Computed values

Within HSE06 on r2SCAN geometries, an O atom (bonded to 2 In and 1 Ga; 3.95 Å from the defect) at an O vacancy (charge +2; the missing O was bonded to 3 In and 1 Zn; nearest metals In at 2.2 Å, In at 2.4 Å, In at 2.8 Å, In at 3.3 Å and Zn at 3.5 Å) in a-InGaZnO4 (low density, 5.53 g/cc) (remark: such values missed their lab check; a learned potential made the glass; includes a lasting rearrangement of the glass) is found to have a quadrupole coupling C_Q of ¹⁷O of 5.51 MHz.
Interstitial O (O_i) diffusion in nickel monoaluminide (Pm-3m) was studied in r2SCAN (remark: not checked against measurements), where its migration barrier for diffusion in three dimensions (without zero-point energy) equals 0.06 eV and its migration barrier for diffusion in three dimensions (with zero-point energy) equals 0.04 eV.
The etch step (*O)2SiF2 + CH2F2(g) → (*O)SiF3 + *OCH2F (CH2F2 breaking the Si-O back bond) on α-quartz SiO2(0001) with 9.7 geminal silanols per nm² (1.44 nm² cell) was studied in r2SCAN+rVV10 (remark: so low a frequency is only rough), where its lower bound on the transition state's imaginary frequency equals 149 cm-1.
Within rev-vdW-DF2, adsorbed (CH3)3CN on the (110) surface of tungsten (1.78 nm² cell) (remark: not checked against measurements) is found to have a mean formation energy per adsorbate (3.9 per nm², against CH4(g), NH3(g) and H2(g)) of 1.16 eV.